Calculated properties

## Ru2Al3 (I4/mmm), C at a vacancy of Al near Al on Ru's site
LAK + defect scattering theory results
remark: not checked against measurements
orientationally averaged specific residual resistivity (dilute limit): 49.3 μΩ cm per at.%